We ran PBEsol on a substitutional Cd impurity at the Tl site in a sheet of TlGeF3 (substituted fraction x = 1/4) (remark: doubtful) and found that its conduction band minimum below the vacuum level is 3.52 eV. We ran PBEsol on a substitutional Sb impurity at the Ge site in CaSiGe [R3m] (Sb doping level: 6.25%) and found that its mean density of states in a window of roughly ±0.4 eV centred on E_F is 0.281 states/eV per atom. When a nanosheet of NbSSe is calculated with r²SCAN (remark: doubtful), the work function Φ is 4.93 eV. When a nanosheet of 1T-PtSSe (3-layer) is calculated with PBE+D3(BJ) (remark: doubtful), the work function Φ is 5.58 eV. We ran PBEsol on a substitutional Zn impurity at the Ga site (site 3 of 4) in InGa4Sb5 [Cm] (substituted fraction x = 1/12) and found that its unit cell dimension a is 7.578 Å, its lattice parameter b is 4.379 Å, its c-axis lattice parameter is 18.02 Å, its average distance from the dopant site to its 4 nearest neighbors is 2.617 Å and its relative change in mean atomic volume is -0.901 %. When a neutral O vacancy (next to 2 Sn) in Ba2ZrSnO6 [P4/mmm] (30-atom supercell, elemental reference states) is calculated with SevenNet-l3i5 (machine-learned potential), the defect formation energy is 4.30 eV. We ran PBE on the (001) surface of δ′-dititanium nitride [I4_1/amd] (8.9 Å slab) and found that its surface energy is 1.88 J m-2. We ran PBE on a (111)-oriented film of rubidium sulphide (ca. 9 Å thick, outermost rubidium exchanged for sodium) and found that its theoretical electronic band gap is 1.63 eV.